compound & symmetry & method & energy of formation [eV per atom] & measured \\
\hline
B20 manganese monosilicide & P2$_{1}$3 & BEEF-vdW, with its ensemble's spread & -0.45 & formation enthalpy = -60.2 kJ/mol \\
half-Heusler BiPtLu & - & SCAN & -1.20 & - \\
tetragonal scheelite BiVO4 & I41/a & r2SCAN+rVV10, corrected for spin-orbit coupling & -2.08 & - \\
gold monoiodide & P4$_{2}$/ncm & OFR2 & -0.03 & formation enthalpy = 0 eV/atom (298 K) \\
magnesia & Fm-3m & LAK & -2.96 & formation enthalpy = -143.84 kcal/mol (fcc, 298 K) \\
CdTbCsSe$_{3}$ & Cmcm & PBE+D3 & -1.37 & - \\
AlB2-type titanium diboride & P6/mmm & BLYP & -0.96 & formation enthalpy = -71 kcal/mol (C32, hexagonal) \\
alpha-sodium trioxovanadate(V) & - & vdW-DF2 & -2.64 & formation enthalpy = -1147.7 kJ/mol, or -2.379 eV/atom (298 K) \\